DFT results

K₂OsF₆ in P3̄m1, No. 164 was studied in r2SCAN shifted to the HSE06 gap, where its refractive index perpendicular to the c axis at 589 nm equals 1.60 and its RI at 589 nm (along c) equals 1.55.
Rb₃AgSi₄ in Pmmn, No. 59 was studied in r2SCAN shifted to the HSE06 gap, where its n (E ∥ a, λ = 589 nm) equals 3.08, its refractive index along the b axis at 589 nm equals 3.01 and its RI at 589 nm (along c) equals 4.47.
CaCo(CO3)2 in R-3 was studied in r2SCAN+U shifted to the HSE06 gap, where its refractive index perpendicular to the c axis at 589 nm equals 1.79 and its RI at 589 nm (along c) equals 1.59.
Within r2SCAN+rVV10 shifted to the HSE06 gap, Cs2KLuAs2 in Ibam is found to have a n (E ∥ a, λ = 589 nm) of 2.65, a refractive index along the b axis at 589 nm of 2.81 and a RI at 589 nm (along c) of 2.89.
Ca2CoAlO5 in P1 was studied in r2SCAN+U shifted to the HSE06 gap, where its refractive index at 589 nm nearly normal to the ab plane equals 2.12, its n (λ = 589 nm, E at 28° to a) equals 2.73 and its index of refraction at 29° to the b-axis for a wavelength of 589 nm equals 3.00.
Within r2SCAN shifted to the HSE06 gap, Ba₅SiO₄Cl₆ in C2/c, No. 15 is found to have a n (λ = 589 nm, E at 32° to a) of 1.75, a refractive index along the b axis at 589 nm of 1.75 and a refractive index (589 nm, 17° from c) of 1.76.
monoclinic Bi₄Ti₃O₁₂ was studied in r2SCAN shifted to the HSE06 gap + spin-orbit coupling, where its refractive index (589 nm, 30° from c) equals 2.49, its n (λ = 589 nm, E at 20° to a) equals 2.50 and its refractive index along the b axis at 589 nm equals 2.57. As measured, Bi4Ti3O12 (phase not stated) has a refractive index of 2.59 (single crystal).
Within r2SCAN shifted to the HSE06 gap, K₈(H₆TeO₆)(P₈O₂₄)·2H₂O in P1̄, No. 2 is found to have a refractive index (589 nm, 4° from c) of 1.52, a refractive index n for 589 nm light polarised nearly perpendicular to (010) of 1.53 and a n (λ = 589 nm, E at 14° to a) of 1.55.
LaMnO₄ in P2₁/c, No. 14 was studied in r2SCAN+U shifted to the HSE06 gap, where its refractive index along the b axis at 589 nm equals 2.16, its refractive index at 589 nm nearly normal to the ab plane equals 2.19 and its n (λ = 589 nm, E at 7° to a) equals 2.36.
Within r2SCAN shifted to the HSE06 gap, BaAc₂NpN₅ in Immm, No. 71 is found to have a n (E ∥ a, λ = 589 nm) of 3.38, a refractive index along the b axis at 589 nm of 3.46 and a RI at 589 nm (along c) of 3.32.
Within r2SCAN shifted to the HSE06 gap, α-BiTaO₄ is found to have a n (E ∥ a, λ = 589 nm) of 2.30, a refractive index along the b axis at 589 nm of 2.31 and a RI at 589 nm (along c) of 2.27.
ordered Cs₀.₅K₀.₅EuBi in P4mm, No. 99 was studied in r2SCAN+rVV10 shifted to the HSE06 gap, where its refractive index perpendicular to the c axis at 589 nm equals 2.64 and its RI at 589 nm (along c) equals 2.63.